DFT results

cubic RuMgBa2O6 in Fm-3m, Os-for-Ru substitution, 1 in 4 by r2SCAN-L (remark: not the ground state) → D(E) averaged from about 0.4 eV below to about 0.4 eV above E_F 0.358 states/eV per atom, spin polarization P close to the Fermi level 66.45 %, total spin magnetic moment of the cell 7.985 Bohr magnetons, highest spin magnetic moment among all atomic sites 1.561 Bohr magnetons
trigonal Zn8ScMg3 in P3m1, neutral Zn-site vacancy (site 1 of 4), 36-atom cell by r2SCAN → D(E) averaged from about 0.4 eV below to about 0.4 eV above E_F 0.325 states/eV per atom
Sr2IrInO6 in C2/m, neutral O vacancy (4-fold site), 30-atom cell by r2SCAN → D(E) averaged from about 0.4 eV below to about 0.4 eV above E_F 0.274 states/eV per atom, spin polarization P close to the Fermi level -72.05 %, total spin magnetic moment of the cell 4 Bohr magnetons, highest spin magnetic moment among all atomic sites 0.783 Bohr magnetons
monoclinic WTaO4 in Cm, neutral W-site vacancy, 36-atom cell by r2SCAN+D3(BJ) → D(E) averaged from about 0.4 eV below to about 0.4 eV above E_F 0.248 states/eV per atom
tetragonal Ga2Ru2Sc in P4/mbm, neutral Sc antisite on the Ga site, 30-atom cell by r2SCAN → D(E) averaged from about 0.4 eV below to about 0.4 eV above E_F 0.409 states/eV per atom
orthorhombic Al4PtNiCo6Ir4 in Fmmm by PBEsol → D(E) averaged from about 0.4 eV below to about 0.4 eV above E_F 1.169 states/eV per atom, spin polarization P close to the Fermi level -28.75 %, shear modulus (VRH average) 91.02 GPa, polycrystalline Young's modulus (Hill) 240.1 GPa, highest spin magnetic moment among all atomic sites 1.486 Bohr magnetons, E_mix (ref. Ir2Co3NiAl2 and Ir2Co3PtAl2, both Pmmm) 5.849 meV/atom
cubic CuNiCoSi in F-43m, neutral Si antisite on the Ni site, 32-atom cell by HSE06 → D(E) averaged from about 0.4 eV below to about 0.4 eV above E_F 0.263 states/eV per atom, spin polarization P close to the Fermi level -8.13 %, total spin magnetic moment of the cell 12.73 Bohr magnetons, highest spin magnetic moment among all atomic sites 1.690 Bohr magnetons
monoclinic PdPt7Ge2Si6 in Pm by AM05 → D(E) averaged from about 0.4 eV below to about 0.4 eV above E_F 0.264 states/eV per atom